First-principles data

transition-state theory on r2SCAN+rVV10 gives HfCl4 adsorbed on a-HfO2 with 6.7 F/nm² (1.19 nm² supercell) (remark: not checked against measurements; includes a rearrangement of the surface; one patch of a glass that a learned potential made; the slab has a lower form) a Arrhenius activation energy of molecular desorption (250 °C) of 1.84 eV, a log10 of the prefactor of molecular desorption in s⁻¹ (250 °C) of 17.6, a log10 of the rate constant of molecular desorption in s⁻¹ (150 °C) of -4.3, a log10 of the rate constant of molecular desorption in s⁻¹ (250 °C) of -0.1, a log10 of the rate constant of molecular desorption in s⁻¹ (350 °C) of 2.7 and a log10 of the rate constant of molecular desorption in s⁻¹ (450 °C) of 4.7.